{"compound": "Cl2KNaSb2Y2Zr", "space_group": "P4/nmm", "method": "r²SCAN", "ΔEf [eV atom⁻¹]": -1.52}